La2Se3 (C2/m) | GGA-PBEsol | E_form -1.91 eV/atom [lab value: La2Se3 (I-43d): formation enthalpy -933.5 kJ/mol]